Cs2ZnTiO4 [I-4, tetragonal] was studied in r2SCAN, static, by perturbation theory, where its largest static nonlinear optical coefficient d for parallel polarisations equals 6.73 pm/V and its powder-averaged static SHG coefficient equals 4.92 pm/V.
defect chalcopyrite magnesium gallium selenide was studied in r2SCAN, static, by perturbation theory, where its largest static nonlinear optical coefficient d for parallel polarisations equals 28.86 pm/V and its powder-averaged static SHG coefficient equals 21.12 pm/V.
Within r2SCAN, static, by perturbation theory, 10H-zinc sulfide is found to have a largest static nonlinear optical coefficient d for parallel polarisations of 11.52 pm/V and a powder-averaged static SHG coefficient of 6.08 pm/V.
Within r2SCAN, static, by perturbation theory, PON (phosphorus oxynitride) [Pca2_1, orthorhombic] is found to have a largest static nonlinear optical coefficient d for parallel polarisations of 1.99 pm/V and a powder-averaged static SHG coefficient of 0.95 pm/V.